First-principles data

Compound; Symmetry; Functional; Volume after relaxation with a machine-learning interatomic potential instead of DFT [Å³ per atom]; E_f (MLIP energy and geometry, not DFT-relaxed) [eV per atom]; Machine-learned force field energy above the hull of competing phases (MLFF-optimised geometry, not optimised by DFT) [meV atom⁻¹]
Pt3B; R-3m; a learned potential, on a structure that the potential relaxed and DFT didn't; 13.06; -0.102; 53
Ga4Rh3Ni3Ca2; P6/mmm; a learned potential, on a structure that the potential relaxed and DFT didn't; 16.15; -0.550; 34
Ta8C8Te; P-42m; a learned potential, on a structure that the potential relaxed and DFT didn't; 13.34; -0.506; 191
Mg22Y7; R3m; a learned potential, on a structure that the potential relaxed and DFT didn't; 25.09; -0.032; 54